According to PBEsol, substitutional Te on the Sb site (site 1 of 4) in Al₃AsSb₂ (P3m1, no. 156) (1 of 12 replaced) has a calculated widest gap near the Fermi level of 0.287 eV and a calculated gap between filled and empty levels of 0.000 eV.